DFT results

| Crystal | Space group | Method | Remark | Highest Γ-point phonon frequency [cm⁻¹] |
|---|---|---|---|---|
| TaIrAl | Imma | HSEsol | without LO-TO splitting | 555 |